First-principles data

compound	symmetry	case	theory	result
YNa<sub>3</sub>I<sub>2</sub>Br<sub>4</sub>	No. 14	(001) face	r2SCAN meta-GGA	E<sub>surf</sub> 0.17 J m-2
Hf2WSi2	P4/mbm	(211) surface	r2SCAN meta-GGA	E<sub>vac</sub> − E<sub>F</sub> 4.23 eV
Sc2AgZn	P4/mmm	neutral Zn vacancy, Zn-rich	r2SCAN meta-GGA	formation energy E<sub>f</sub> 1.69 eV
Co<sub>2</sub>FeSi<sub>3</sub>	No. 62	-	r2SCAN meta-GGA	largest atomic magnetic moment 1.73 μB; magnetic polarization J 0.00 T; magnitude of the spin polarization at the Fermi level 0.00 %; energy of the lowest non-ferromagnetic order relative to the ferromagnetic state -19 meV per magnetic atom